r²SCAN gives the 193Ir Mössbauer spectrum of V14MoIr [P4/mmm] an Ir isomer shift δ (vs. Ir metal) of 2.13 mm/s.
r²SCAN predicts that the 193Ir nuclear gamma resonance (NGR) spectrum of PdIrYCa [F-43m] has an Ir isomer shift δ (vs. Ir metal) of 1.99 mm/s and a quadrupole splitting ΔE_Q of Ir of 0.00 mm/s.
r²SCAN predicts that the 193Ir Mössbauer spectrum of Zr3Ir2Zn [Pmma] has an Ir isomer shift δ (vs. Ir metal) of 1.43 mm/s.
r²SCAN+rVV10 gives the 193Ir Mössbauer spectrum of IrV2Se6 [P-1] an Ir isomer shift δ (vs. Ir metal) of -0.47 mm/s.
r²SCAN gives the 193Ir nuclear gamma resonance (NGR) spectrum of IrRhSc4 [C2/c] an Ir isomer shift δ (vs. Ir metal) of 2.77 mm/s.
r²SCAN predicts that the 193Ir Mössbauer spectrum of ScZr2NiIr2Al3 [Amm2] has an Ir isomer shift δ (vs. Ir metal) of 1.98 mm/s.
r²SCAN+rVV10 predicts that the 193Ir nuclear gamma resonance (NGR) spectrum of IrNiSe4 [P2/m] has an Ir isomer shift δ (vs. Ir metal) of -0.45 mm/s.
r²SCAN gives the 193Ir nuclear gamma resonance (NGR) spectrum of GaIrFe4 [P4/mmm] an Ir isomer shift δ (vs. Ir metal) of 0.13 mm/s.
r²SCAN predicts that the 193Ir Mössbauer spectrum of Co2Ni5Ir2 [P-1] has an Ir isomer shift δ (vs. Ir metal) of 0.89 mm/s.
r²SCAN predicts that the 193Ir nuclear gamma resonance (NGR) spectrum of half-Heusler SnIrTa has an Ir isomer shift δ (vs. Ir metal) of 1.12 mm/s and a quadrupole splitting ΔE_Q of Ir of 0.00 mm/s.
r²SCAN predicts that the 193Ir Mössbauer spectrum of CaIrPtGa2 [P4/nmm] has an Ir isomer shift δ (vs. Ir metal) of 1.14 mm/s.
r²SCAN predicts that the 193Ir nuclear gamma resonance (NGR) spectrum of ZnIrNi2B [P4/mmm] has an Ir isomer shift δ (vs. Ir metal) of -0.50 mm/s.
r²SCAN predicts that the 193Ir nuclear gamma resonance (NGR) spectrum of Ir2Dy7Te2 [Imm2] has an Ir isomer shift δ (vs. Ir metal) of 2.46 mm/s.
r²SCAN predicts that the 193Ir Mössbauer spectrum of Zr3Ir2PtZn3 [P-62m] has an Ir isomer shift δ (vs. Ir metal) of 1.92 mm/s.
r²SCAN predicts that the 193Ir nuclear gamma resonance (NGR) spectrum of PtIrMo2 [Pmm2] has an Ir isomer shift δ (vs. Ir metal) of 0.98 mm/s.
r²SCAN gives the 193Ir Mössbauer spectrum of Ti4Ir2N [Fd-3m] an Ir isomer shift δ (vs. Ir metal) of 1.99 mm/s.
r²SCAN gives the 193Ir Mössbauer spectrum of IrZn [C2/m] an Ir isomer shift δ (vs. Ir metal) of -0.21 mm/s.
r²SCAN gives the 193Ir nuclear gamma resonance (NGR) spectrum of BaFe2IrO8 [C2/m] an Ir isomer shift δ (vs. Ir metal) of 0.56 mm/s.
r²SCAN gives the 193Ir nuclear gamma resonance (NGR) spectrum of IrRhFeSc [F-43m] an Ir isomer shift δ (vs. Ir metal) of 0.77 mm/s and a quadrupole splitting ΔE_Q of Ir of 0.00 mm/s.
r²SCAN+rVV10 gives the 193Ir nuclear gamma resonance (NGR) spectrum of IrLa6P2S3 [C2/m] an Ir isomer shift δ (vs. Ir metal) of 3.77 mm/s.
r²SCAN gives the 193Ir nuclear gamma resonance (NGR) spectrum of IrRuLaBa3O9 [P63mc] an Ir isomer shift δ (vs. Ir metal) of -0.58 mm/s.
r²SCAN predicts that the 193Ir nuclear gamma resonance (NGR) spectrum of Ir2Co13 [P-1] has an Ir isomer shift δ (vs. Ir metal) of 0.84 mm/s.
r²SCAN gives the 193Ir Mössbauer spectrum of BaIrGe2 [Cmcm] an Ir isomer shift δ (vs. Ir metal) of 0.25 mm/s.
r²SCAN predicts that the 193Ir nuclear gamma resonance (NGR) spectrum of Pt5IrSc4 [C2/m] has an Ir isomer shift δ (vs. Ir metal) of 0.57 mm/s.